DFT (r2SCAN) gives orthorhombic As₂O₅ (at 300 K) a median free path (heat carriers) of 17 nm, a median speed (heat carriers) of 2.9 km/s and a median lifetime (heat carriers) of 6.2 ps.